First-principles data

amorphous phase of In-Ga-Zn-O with 2:1:2 cation stoichiometry, hydroxyl's H at interstitial H (charge -1; with two electrons trapped on metals)
functional: HSE06 on r2SCAN geometries
remark: such values missed their lab check, which had only other elements; a learned potential made the glass; most sites may ionize in a larger cell; some sites aren't minima in HSE06; most sites include a lasting rearrangement of the glass; most sites are probably less stable than at charge +1
avg. absolute ²H QCC (C_Q, 7 sites, attached O bonded to 2 In + 1 Zn): 0.226 MHz
avg. absolute ²H QCC (C_Q, 6 sites, attached O bonded to 1 In + 2 Zn): 0.260 MHz